Relaxed structures from a DFT study of interstitial Hf in Al3Hf (I4/mmm)

They can include metastable forms and reference structures, such as a clean host or a free molecule. Learned potentials proposed many of the starting structures, and made any amorphous part.

A periodic cell (Al192Hf65), relaxed in r2SCAN:
257
Lattice="0 0 17.7123 0 15.6879 8.8561 -15.6879 0 -8.8561" pbc="T T T"
Al -15.686 1.953 -6.689
Hf -13.634 1.953 -4.521
Al -15.66 3.923 -4.542
Hf -9.821 1.953 -4.429
Hf -15.366 1.953 -2.317
Al -11.827 1.952 -2.213
Al -7.859 1.953 -2.211
Al -9.81 3.918 -2.222
Al -13.604 4.069 -2.236
Al -15.653 5.905 -2.244
Al -11.72 5.921 -2.22
Al -13.709 7.849 -2.215
Al -15.682 9.793 -2.223
Al -9.802 1.953 -0.002
Al -5.885 1.953 -0.003
Hf -11.746 3.923 0.003
Hf -7.848 3.916 -0.004
Hf -3.917 3.912 -0.001
Al -13.725 5.873 0.017
Al -9.796 5.884 -0.001
Al -5.881 5.873 -0.004
Hf -15.681 7.835 -0.01
Hf -11.757 7.842 -0.004
Al -13.72 9.795 -0.007
Hf -15.685 11.748 -0.011
Al -13.704 1.953 0.141
Al -11.737 1.953 2.232
Al -7.85 1.953 2.202
Al -3.92 1.953 2.211
Al -13.683 3.948 2.229
Al -9.799 3.922 2.214
Al -5.887 3.921 2.202
Al -1.95 3.92 2.203
Al -15.648 5.906 2.218
Al -11.745 5.891 2.209
Al -7.841 5.88 2.208
Al -3.925 5.882 2.201
Al -9.795 7.842 2.207
Al -5.882 7.84 2.205
Al -13.71 7.851 2.208
Al -15.685 9.791 2.205
Al -11.754 9.794 2.205
Al -7.841 9.792 2.206
Al -13.718 11.745 2.196
Al -9.797 11.746 2.203
Al -15.683 13.694 2.185
Al -11.749 13.701 2.201
Al -13.721 15.652 2.183
Al -15.463 1.953 2.366
Al -15.66 15.671 4.314
Hf -9.796 1.953 4.428
Hf -5.908 1.953 4.396
Al -11.749 3.921 4.446
Al -7.848 3.926 4.413
Al -3.936 3.933 4.384
Hf -13.71 5.885 4.429
Hf -9.801 5.883 4.424
Hf -5.888 5.887 4.417
Hf -1.957 5.904 4.392
Al -15.676 7.844 4.435
Al -11.758 7.841 4.432
Al -7.841 7.839 4.416
Al -3.924 7.844 4.41
Hf -13.717 9.798 4.421
Hf -9.796 9.792 4.423
Hf -5.882 9.793 4.423
Al -15.681 11.742 4.396
Al -11.748 11.742 4.41
Al -7.838 11.744 4.427
Al -3.928 11.749 4.437
Hf -13.706 13.682 4.399
Hf -9.785 13.695 4.421
Hf -5.896 13.703 4.435
Al -11.729 15.633 4.391
Al -7.854 15.673 4.437
Hf -13.694 1.953 4.465
Hf -1.964 1.953 4.46
Al -15.673 3.927 4.493
Al -4.176 1.952 6.531
Al -1.933 4.101 6.514
Al -11.75 1.953 6.647
Al -7.846 1.953 6.641
Al -13.715 3.923 6.646
Al -9.798 3.921 6.637
Al -5.921 3.959 6.633
Al -15.678 5.888 6.645
Al -11.755 5.883 6.64
Al -7.851 5.888 6.637
Al -3.949 5.893 6.631
Al -13.717 7.844 6.639
Al -9.8 7.842 6.64
Al -5.886 7.842 6.638
Al -1.963 7.846 6.631
Al -15.682 9.8 6.633
Al -11.755 9.794 6.639
Al -7.836 9.79 6.64
Al -3.922 9.795 6.638
Al -13.709 11.744 6.641
Al -9.784 11.736 6.641
Al -1.96 11.746 6.644
Al -5.883 11.752 6.642
Al -15.653 13.688 6.612
Al -11.72 13.672 6.636
Al -7.846 13.713 6.643
Al -3.928 13.71 6.649
Al -13.604 15.524 6.62
Al -9.81 15.675 6.634
Al -5.892 15.673 6.651
Al -2.01 1.953 7.721
Al -13.722 1.953 8.835
Al -9.803 1.953 8.842
Hf -15.685 3.92 8.838
Al -13.724 5.885 8.842
Al -9.802 5.881 8.849
Al -1.972 5.89 8.819
Hf -15.685 7.845 8.845
Hf -11.759 7.84 8.849
Hf -3.926 7.839 8.849
Al -13.72 9.798 8.849
Hf -15.681 11.758 8.846
Al -1.957 13.712 8.844
Hf -3.869 0.062 8.866
Hf -0.073 0.057 8.874
Al -5.917 1.952 8.856
Hf -3.869 3.843 8.866
Hf -0.073 3.848 8.873
Hf -11.761 3.921 8.852
Hf -7.853 3.921 8.853
Al -5.867 5.858 8.852
Hf -7.834 7.833 8.851
Al -9.795 9.794 8.853
Al -5.88 9.797 8.851
Al -1.96 9.792 8.852
Hf -11.757 11.751 8.852
Hf -7.838 11.754 8.851
Hf -3.921 11.756 8.852
Al -13.725 13.72 8.873
Al -9.796 13.709 8.856
Al -5.881 13.72 8.852
Hf -11.746 15.67 8.859
Hf -7.848 15.677 8.853
Hf -3.916 15.681 8.855
Al -1.974 1.953 10.111
Al -11.741 1.952 11.036
Al -13.721 3.941 11.038
Al -15.683 5.899 11.041
Al -7.849 1.953 11.071
Al -9.793 3.924 11.064
Al -5.921 3.959 11.081
Al -11.749 5.892 11.057
Al -7.851 5.892 11.065
Al -3.97 5.914 11.077
Al -13.718 7.848 11.052
Al -9.796 7.848 11.059
Al -1.961 7.833 11.063
Al -5.891 7.852 11.065
Al -15.685 9.802 11.061
Al -11.754 9.799 11.061
Al -7.841 9.802 11.062
Al -3.922 9.793 11.063
Al -13.71 11.742 11.065
Al -1.961 11.744 11.053
Al -9.795 11.751 11.063
Al -5.882 11.753 11.061
Al -15.648 13.687 11.074
Al -11.745 13.703 11.065
Al -7.841 13.713 11.065
Al -3.925 13.711 11.057
Al -13.684 15.645 11.086
Al -9.799 15.672 11.07
Al -5.887 15.672 11.058
Al -1.95 15.673 11.06
Al -4.183 1.953 11.193
Al -1.978 4.166 11.187
Hf -1.969 1.953 13.233
Al -11.729 3.96 13.247
Hf -1.957 13.69 13.248
Al -3.935 15.661 13.24
Hf -5.911 1.953 13.315
Al -7.854 3.921 13.293
Al -3.941 3.93 13.349
Hf -13.705 5.912 13.255
Hf -9.785 5.899 13.277
Hf -5.896 5.89 13.291
Hf -1.96 5.901 13.308
Al -7.838 7.85 13.283
Al -3.928 7.845 13.293
Al -15.681 7.851 13.252
Al -11.748 7.851 13.266
Hf -13.717 9.795 13.277
Hf -9.796 9.801 13.279
Hf -5.882 9.801 13.279
Hf -1.959 9.794 13.277
Al -15.676 11.749 13.291
Al -3.924 11.749 13.267
Al -11.758 11.752 13.288
Al -7.841 11.755 13.272
Hf -13.71 13.708 13.285
Hf -9.801 13.71 13.28
Hf -5.888 13.706 13.274
Al -15.673 15.666 13.35
Al -11.749 15.673 13.302
Al -7.848 15.668 13.27
Al -1.933 15.492 15.37
Al -3.924 1.953 15.5
Al 0.001 1.953 15.496
Al -5.893 3.92 15.507
Al -1.961 3.914 15.498
Al -7.846 5.88 15.499
Al -3.928 5.883 15.505
Al -5.883 7.841 15.498
Al -1.96 7.847 15.5
Al -9.784 7.858 15.497
Al -11.755 9.8 15.495
Al -7.836 9.804 15.496
Al -3.922 9.798 15.495
Al -13.718 11.749 15.495
Al -1.963 11.747 15.488
Al -9.8 11.752 15.496
Al -5.885 11.751 15.494
Al -15.678 13.705 15.501
Al -11.756 13.71 15.496
Al -7.851 13.705 15.493
Al -3.949 13.7 15.487
Al -5.921 15.634 15.489
Al -13.715 15.67 15.503
Al -9.799 15.672 15.494
Al -1.954 1.953 17.704
Al -1.957 5.882 17.7
Hf -7.838 7.839 17.708
Hf -3.921 7.838 17.708
Al -9.796 9.799 17.709
Al -5.88 9.796 17.707
Al -1.96 9.801 17.708
Hf -11.759 11.753 17.705
Hf -7.834 11.761 17.707
Hf -3.926 11.754 17.705
Al -13.724 13.709 17.698
Al -9.802 13.712 17.705
Al -5.867 13.735 17.708
Al -1.972 13.703 17.676
Hf -15.684 15.674 17.694
Hf -11.761 15.673 17.708
Hf -7.853 15.672 17.709
Al -1.961 7.849 19.909
Al -3.922 9.8 19.92
Al -5.892 11.742 19.922
Al -1.961 11.761 19.919
Al -7.851 13.701 19.921
Al -3.97 13.679 19.933
Al -5.922 15.634 19.938
Al -9.794 15.669 19.921
Al -1.978 15.427 20.044
Hf -1.96 9.799 22.133
Hf -1.959 13.692 22.165
Al -3.94 15.663 22.205
Al -1.961 15.679 24.354

A periodic cell (Al192Hf65), relaxed in r2SCAN:
257
Lattice="0 0 17.7123 0 15.6879 8.8561 -15.6879 0 -8.8561" pbc="T T T"
Al -13.734 0.009 -6.643
Al -11.776 0.01 -4.482
Hf -13.737 1.972 -4.395
Hf -13.733 5.878 -4.42
Al -9.768 0.218 -2.329
Al -5.845 0.043 -2.225
Al -11.76 1.993 -2.207
Al -7.788 1.995 -2.226
Al -9.779 3.938 -2.221
Al -13.736 3.967 -2.19
Al -11.758 5.906 -2.222
Al -13.732 7.85 -2.214
Hf -3.912 0.007 -0.001
Hf -13.703 1.938 0
Al -5.898 1.943 -0.001
Al -9.806 1.982 0
Hf -7.837 3.931 -0.001
Hf -3.923 3.917 -0.001
Hf -11.69 4.016 -0.001
Al -13.732 5.894 -0.001
Al -9.767 5.921 0
Hf -11.766 7.843 -0.001
Al -13.728 9.806 -0.001
Al -13.729 13.729 -0.001
Al -5.845 0.043 2.224
Al -1.959 0.004 2.216
Al -11.76 1.993 2.206
Al -7.788 1.995 2.225
Al -3.908 1.973 2.215
Al -0.001 1.965 2.22
Al -9.778 3.938 2.219
Al -5.867 3.935 2.214
Al -1.956 3.925 2.213
Al -13.736 3.967 2.188
Al -11.758 5.906 2.22
Al -7.829 5.891 2.216
Al -3.915 5.883 2.21
Al -9.794 7.845 2.208
Al -5.875 7.84 2.211
Al -13.732 7.85 2.213
Al -11.771 9.798 2.204
Al -7.835 9.799 2.205
Al -13.735 11.76 2.205
Al -9.805 11.766 2.21
Al -11.767 13.729 2.213
Al -9.767 0.218 2.328
Al -3.914 0.009 4.438
Al -0.01 0.004 4.423
Hf -13.737 1.972 4.393
Hf -9.807 1.983 4.443
Hf -5.87 1.974 4.436
Hf -1.957 1.967 4.436
Al -11.77 3.932 4.432
Al -7.835 3.929 4.44
Al -3.917 3.926 4.433
Al -0.006 3.928 4.43
Hf -13.732 5.878 4.418
Hf -9.8 5.887 4.429
Hf -5.876 5.883 4.428
Hf -1.964 5.886 4.426
Al -11.775 7.836 4.417
Al -7.834 7.837 4.423
Al -3.918 7.84 4.415
Al -0.004 7.839 4.433
Hf -13.739 9.792 4.419
Hf -9.804 9.78 4.399
Hf -5.87 9.792 4.419
Hf -1.96 9.798 4.428
Al -11.781 11.749 4.361
Al -7.827 11.749 4.363
Hf -13.749 13.73 4.411
Al -11.776 0.01 4.481
Al -7.826 0.015 4.494
Hf -9.799 13.721 4.48
Al -9.803 11.516 6.525
Al -11.984 13.69 6.527
Al -7.594 13.725 6.525
Al -13.734 0.009 6.641
Al -9.806 0.001 6.642
Al -11.774 1.969 6.641
Al -3.928 1.966 6.642
Al -13.731 3.923 6.634
Al -9.807 3.929 6.646
Al -5.881 3.928 6.644
Al -1.983 3.937 6.638
Al -11.77 5.881 6.639
Al -7.842 5.883 6.642
Al -3.927 5.891 6.642
Al -0.014 5.906 6.638
Al -13.739 7.83 6.64
Al -9.806 7.841 6.641
Al -5.874 7.833 6.641
Al -1.968 7.849 6.642
Al -11.809 9.767 6.631
Al -7.8 9.77 6.633
Al -3.911 9.796 6.641
Al -0.005 9.803 6.644
Al -13.761 11.711 6.63
Al -5.848 11.722 6.633
Al -1.96 11.764 6.642
Al -3.919 13.728 6.641
Al -13.759 15.682 6.65
Al -5.876 0.006 6.651
Al -7.838 1.97 6.65
Al -0.045 1.97 6.667
Al -9.781 13.703 7.654
Hf -11.766 0 8.855
Hf -7.846 0 8.855
Hf -3.921 0 8.855
Al -13.727 1.961 8.855
Al -9.806 1.963 8.856
Al -5.884 1.962 8.856
Al -1.972 1.966 8.855
Hf -15.686 3.92 8.855
Hf -11.769 3.922 8.855
Hf -7.843 3.924 8.855
Hf -3.924 3.926 8.855
Hf -0.072 3.995 8.855
Al -13.73 5.879 8.855
Al -9.807 5.881 8.855
Al -5.883 5.884 8.856
Al -1.994 5.916 8.856
Hf -15.682 7.845 8.855
Hf -11.773 7.834 8.855
Hf -7.839 7.835 8.855
Hf -0.004 7.846 8.855
Hf -3.938 7.86 8.855
Al -13.709 9.82 8.855
Al -9.803 9.777 8.856
Al -5.903 9.825 8.856
Al -1.961 9.806 8.855
Hf -11.694 11.833 8.855
Hf -7.906 11.828 8.855
Hf -3.913 11.761 8.855
Hf -0.001 11.766 8.856
Al -13.748 13.729 8.855
Al -5.855 13.725 8.856
Al -1.958 13.729 8.856
Hf -11.609 15.531 8.855
Hf -7.911 15.616 8.855
Al -9.781 13.703 10.056
Al -0.045 1.97 11.044
Al -9.806 0.001 11.069
Al -5.876 0.006 11.06
Al -11.774 1.969 11.07
Al -7.838 1.97 11.061
Al -3.928 1.966 11.069
Al -13.731 3.923 11.076
Al -9.807 3.929 11.065
Al -5.881 3.928 11.067
Al -1.983 3.937 11.073
Al -11.77 5.881 11.072
Al -7.842 5.883 11.069
Al -3.927 5.891 11.069
Al -0.014 5.906 11.073
Al -13.739 7.83 11.071
Al -9.806 7.841 11.07
Al -5.874 7.834 11.07
Al -1.968 7.849 11.069
Al -11.809 9.767 11.08
Al -7.8 9.771 11.078
Al -3.911 9.796 11.07
Al -0.006 9.803 11.067
Al -13.761 11.711 11.081
Al -5.848 11.722 11.078
Al -1.96 11.764 11.069
Al -3.919 13.728 11.07
Al -0.007 13.729 11.065
Al -13.759 15.682 11.062
Al -9.803 11.517 11.186
Al -11.984 13.69 11.184
Al -7.595 13.725 11.186
Al -7.826 0.015 13.218
Hf -9.799 13.721 13.231
Al -3.914 0.009 13.273
Al -0.01 0.004 13.288
Hf -9.808 1.983 13.268
Hf -5.87 1.974 13.275
Hf -1.957 1.967 13.274
Al -11.77 3.932 13.279
Al -7.835 3.929 13.271
Al -3.917 3.926 13.278
Al -0.006 3.928 13.28
Hf -9.8 5.887 13.282
Hf -5.876 5.883 13.283
Hf -1.964 5.886 13.285
Al -11.775 7.836 13.294
Al -7.834 7.837 13.288
Al -3.918 7.84 13.296
Al -0.004 7.839 13.278
Hf -13.739 9.792 13.292
Hf -9.804 9.78 13.312
Hf -5.87 9.792 13.292
Hf -1.96 9.798 13.283
Al -11.781 11.749 13.35
Al -7.827 11.749 13.349
Al -3.915 11.755 13.288
Al -0.007 11.757 13.271
Hf -13.749 13.73 13.3
Hf -5.858 13.726 13.312
Hf -1.965 13.723 13.282
Al -1.959 0.004 15.495
Al -3.908 1.973 15.496
Al -0.001 1.965 15.49
Al -5.867 3.935 15.497
Al -1.956 3.925 15.497
Al -7.829 5.891 15.495
Al -3.915 5.883 15.501
Al -0.003 5.878 15.497
Al -9.794 7.845 15.503
Al -5.875 7.84 15.5
Al -1.96 7.837 15.501
Al -11.771 9.798 15.507
Al -7.835 9.799 15.506
Al -3.917 9.797 15.5
Al -0.013 9.789 15.497
Al -13.735 11.76 15.506
Al -9.805 11.766 15.502
Al -5.876 11.757 15.506
Al -1.969 11.751 15.496
Al -11.767 13.729 15.498
Al -7.844 13.727 15.502
Al -3.923 13.716 15.503
Al -0.016 13.701 15.492
Al -1.984 15.681 15.491
Hf 0 0.004 17.712
Al -1.957 1.964 17.712
Al -5.874 5.885 17.712
Al -1.958 5.88 17.711
Hf -3.918 7.841 17.712
Hf -7.828 7.854 17.712
Al -9.802 9.806 17.712
Al -5.881 9.803 17.712
Al -1.963 9.796 17.712
Hf -3.932 11.75 17.712
Hf -11.766 11.768 17.712
Hf -7.845 11.767 17.712
Hf -0.008 11.759 17.712
Al -9.806 13.729 17.712
Al -5.884 13.724 17.712
Al -1.999 13.689 17.712
Hf -0.095 15.612 17.712
Al -0.003 5.878 19.926
Al -1.96 7.837 19.922
Al -3.917 9.797 19.924
Al -0.013 9.789 19.927
Al -5.876 11.757 19.917
Al -1.969 11.751 19.928
Al -7.844 13.727 19.922
Al -3.923 13.716 19.92
Al -0.016 13.701 19.932
Al -1.984 15.681 19.933
Al -3.915 11.755 22.135
Hf -5.858 13.726 22.112
Hf -1.965 13.723 22.142
Al -0.007 11.757 22.152
Al -0.007 13.729 24.358

A periodic cell (Al192Hf65), relaxed in r2SCAN:
257
Lattice="0 0 17.7123 0 15.6879 8.8561 -15.6879 0 -8.8561" pbc="T T T"
Al -13.727 0.003 -6.629
Hf -13.726 1.961 -4.379
Hf -9.808 1.96 -4.42
Hf -13.728 5.883 -4.42
Al -5.87 -0.001 -2.224
Al -11.726 1.963 -2.197
Al -7.821 1.966 -2.23
Al -9.77 3.942 -2.233
Al -13.733 3.977 -2.207
Al -11.752 5.919 -2.23
Al -13.729 7.858 -2.219
Hf -13.748 1.983 -0.057
Al -9.775 1.974 -0.074
Hf -3.92 0.001 -0.001
Hf -0.02 0.003 0.025
Al -5.871 1.969 -0.013
Al -1.966 1.969 0.01
Hf -7.826 3.938 -0.011
Hf -11.675 4.026 -0.029
Al -13.731 5.894 -0.014
Al -9.758 5.929 -0.01
Hf -11.763 7.846 -0.001
Al -13.734 9.799 0.01
Al -9.795 9.802 0.01
Hf -11.767 11.745 0.025
Al -13.741 13.715 0.06
Al -9.546 0.005 2.109
Al -11.709 2.219 2.082
Al -5.879 0 2.214
Al -1.968 0.002 2.223
Al -7.798 2.007 2.207
Al -3.922 1.964 2.215
Al -0.005 1.968 2.234
Al -5.867 3.936 2.214
Al -1.963 3.925 2.219
Al -13.764 3.982 2.181
Al -9.735 3.972 2.211
Al -11.755 5.905 2.219
Al -7.819 5.908 2.216
Al -3.92 5.887 2.215
Al -5.875 7.848 2.217
Al -13.728 7.853 2.216
Al -9.792 7.853 2.215
Al -11.764 9.798 2.221
Al -7.838 9.803 2.218
Al -13.733 11.758 2.225
Al -9.8 11.759 2.223
Al -11.768 13.729 2.219
Al -11.765 -0.001 3.197
Al -7.822 0.002 4.433
Al -3.924 0.001 4.425
Hf -13.656 1.891 4.388
Hf -9.878 1.892 4.418
Hf -5.876 1.967 4.427
Hf -1.961 1.963 4.436
Al -15.671 3.905 4.417
Al -11.761 3.948 4.427
Al -7.861 3.904 4.431
Al -3.922 3.925 4.426
Al -0.004 3.927 4.432
Hf -13.731 5.885 4.418
Hf -9.794 5.895 4.431
Hf -5.886 5.88 4.428
Hf -1.968 5.89 4.425
Al -11.766 7.844 4.429
Al -7.838 7.848 4.433
Al -3.924 7.847 4.421
Al -0.003 7.844 4.426
Hf -13.728 9.801 4.427
Hf -9.802 9.802 4.427
Hf -5.882 9.804 4.428
Al -11.766 11.762 4.426
Al -7.841 11.764 4.422
Al -3.925 11.76 4.434
Hf -13.726 13.731 4.436
Hf -9.802 13.724 4.425
Hf -5.88 13.725 4.427
Al -11.763 15.685 4.433
Al -11.766 0.001 5.603
Al -5.883 -0.001 6.64
Al -7.813 2.002 6.649
Al -3.935 1.964 6.638
Al -0.054 1.968 6.649
Al -5.873 3.934 6.64
Al -1.992 3.94 6.63
Al -13.768 3.951 6.64
Al -9.765 3.952 6.647
Al -11.766 5.884 6.64
Al -7.833 5.894 6.643
Al -3.932 5.899 6.636
Al -0.017 5.914 6.63
Al -13.73 7.841 6.64
Al -9.802 7.842 6.642
Al -5.882 7.848 6.637
Al -1.976 7.854 6.637
Al -11.764 9.792 6.632
Al -7.839 9.799 6.637
Al -3.925 9.804 6.637
Al -0.012 9.796 6.64
Al -13.732 11.743 6.626
Al -9.79 11.749 6.63
Al -5.876 11.761 6.637
Al -1.971 11.755 6.643
Al -11.753 13.705 6.636
Al -7.826 13.712 6.63
Al -3.919 13.724 6.642
Al -9.783 15.675 6.635
Al -13.957 0.003 6.747
Al -11.769 2.192 6.747
Al -13.728 15.648 6.659
Al -9.577 0.001 6.752
Hf -11.768 0.003 8.805
Al -1.972 1.965 8.842
Hf -0.095 4.018 8.846
Al -2.004 5.926 8.848
Al -13.735 9.793 8.843
Al -9.795 9.793 8.844
Al -5.88 9.802 8.849
Hf -11.764 11.737 8.828
Hf -7.822 11.745 8.848
Al -13.74 13.698 8.783
Al -9.761 13.683 8.805
Al -5.87 13.717 8.844
Hf -7.815 15.686 8.828
Hf -7.823 0.002 8.881
Al -13.741 1.975 8.918
Al -9.793 1.976 8.916
Al -5.877 1.968 8.867
Hf -11.768 3.942 8.882
Hf -7.832 3.932 8.864
Hf -3.922 3.928 8.855
Al -13.734 5.889 8.866
Al -9.799 5.888 8.866
Al -5.882 5.889 8.863
Hf -11.767 7.843 8.855
Hf -7.839 7.843 8.856
Hf -0.006 7.844 8.855
Hf -3.936 7.858 8.855
Al -1.967 9.804 8.863
Hf -3.921 11.761 8.856
Hf -0.01 11.755 8.864
Al -1.966 13.721 8.867
Hf -11.69 15.612 8.914
Al -13.985 15.631 10.939
Al -0.06 1.999 11.037
Al -11.771 13.469 10.965
Al -9.806 0.002 11.075
Al -5.876 -0.001 11.078
Al -11.769 1.961 11.083
Al -7.836 1.967 11.081
Al -3.93 1.963 11.072
Al -13.733 3.927 11.09
Al -9.8 3.928 11.081
Al -5.879 3.927 11.074
Al -1.994 3.941 11.076
Al -11.767 5.89 11.079
Al -7.84 5.887 11.072
Al -3.933 5.897 11.074
Al -0.019 5.916 11.076
Al -13.73 7.845 11.071
Al -9.803 7.845 11.069
Al -5.881 7.845 11.073
Al -1.974 7.855 11.074
Al -11.766 9.802 11.07
Al -7.832 9.793 11.07
Al -3.922 9.803 11.073
Al -0.004 9.802 11.074
Al -13.773 11.72 11.063
Al -9.756 11.727 11.063
Al -5.87 11.754 11.07
Al -1.964 11.762 11.072
Al -7.804 13.678 11.063
Al -3.922 13.725 11.069
Al -0.006 13.723 11.082
Al -7.84 0.001 13.282
Al -3.921 0.001 13.285
Hf -5.878 1.963 13.283
Hf -1.963 1.966 13.274
Al -11.762 3.928 13.286
Al -7.841 3.922 13.281
Al -3.922 3.924 13.284
Hf -9.798 5.891 13.281
Hf -5.88 5.885 13.282
Hf -1.96 5.883 13.284
Al -11.766 7.846 13.281
Al -7.838 7.846 13.277
Al -3.923 7.846 13.289
Al -0.002 7.845 13.284
Hf -13.733 9.798 13.283
Hf -9.799 9.799 13.283
Hf -5.887 9.81 13.282
Hf -1.963 9.803 13.283
Al -11.768 11.744 13.288
Al -15.67 11.783 13.287
Al -7.863 11.785 13.289
Al -3.923 11.761 13.277
Al 0 11.763 13.281
Hf -5.876 13.722 13.283
Hf -1.968 13.72 13.281
Hf -13.658 13.801 13.275
Hf -9.875 13.797 13.281
Al -0.006 15.685 13.286
Al -1.962 0.001 15.496
Al -3.919 1.964 15.496
Al -0.029 2.003 15.497
Al -5.874 3.928 15.492
Al -1.97 3.932 15.494
Al -7.827 5.899 15.491
Al -3.921 5.887 15.494
Al -0.01 5.892 15.494
Al -5.875 7.845 15.492
Al -1.964 7.844 15.494
Al -9.791 7.857 15.494
Al -11.764 9.806 15.496
Al -7.831 9.797 15.495
Al -3.923 9.797 15.492
Al -0.005 9.797 15.492
Al -13.768 11.735 15.505
Al -9.765 11.737 15.505
Al -1.977 11.75 15.491
Al -5.875 11.754 15.495
Al -7.814 13.687 15.505
Al -3.935 13.713 15.494
Al -0.019 13.692 15.479
Al -1.997 15.674 15.482
Al -11.766 13.499 15.608
Hf -3.92 3.928 17.711
Hf -0.009 3.932 17.719
Al -5.873 5.891 17.703
Al -1.963 5.886 17.717
Hf -3.921 7.843 17.711
Hf -0.005 7.842 17.711
Hf -7.824 7.858 17.711
Al -5.878 9.8 17.719
Al -1.969 9.795 17.703
Hf -3.936 11.746 17.711
Hf -0.016 11.748 17.702
Hf -7.833 11.755 17.72
Al -5.88 13.718 17.723
Al -2.006 13.68 17.702
Hf -0.104 15.597 17.683
Hf -3.924 15.686 17.711
Al -9.793 13.715 17.772
Al -0.003 5.886 19.931
Al -1.965 7.842 19.927
Al -3.926 9.797 19.93
Al -0.014 9.789 19.927
Al -1.985 11.741 19.928
Al -5.881 11.76 19.93
Al -7.837 13.722 19.935
Al -3.931 13.714 19.928
Al -0.05 13.658 19.923
Al -1.983 15.677 19.932
Hf -1.958 9.808 22.14
Hf -1.973 13.716 22.143
Al -0.026 15.683 22.14
Al -0.03 13.687 24.36
